With DFT-r2SCAN, we obtain for beta-CsCl a formation energy of -2.24 eV atom⁻¹. When CsCl (Pm-3m) is measured, the formation enthalpy is -103.5 kcal/mol (298.15 K).